First-principles data

Formula	System	Functional	Remark	Core-level O 1s binding energy (from the vacuum level of the adsorbate-free surface, calibrated to one measured line) [eV]	Core-level O 1s binding-energy shift (relative to the substrate's own line) [eV]
hydroxylated α-cristobalite SiO2(101) (single silanols, 4.9 OH/nm²)	O atom (in C4H11O3Si; bonded to H and Si; accepting an H bond from O) of the adsorbed product of the step O-Si(OEt)3* + H2O → O-Si(OH)(OEt)2* + EtOH (earlier: Si(OEt)4 binds at O-H and loses OEt as EtOH), coverage 0.61 per nm²	PBEsol ΔSCF on r2SCAN+rVV10 geometries	its lab check passed, but had no case like this; the product may have lower forms	538.82	0.88